lanthanum titanium niobium oxide (LaTiNbO6) in #5, fluorine at the oxygen position (site 2 of 6), 1-in-24 replacement
functional: SevenNet-0 (machine-learned potential)
substitution energy E_sub: -0.4 eV

HfPd12In3 intermetallic in #123
functional: WC
density of electronic states g(E) within roughly 0.4 eV on either side of the Fermi level: 0.642 states/eV per atom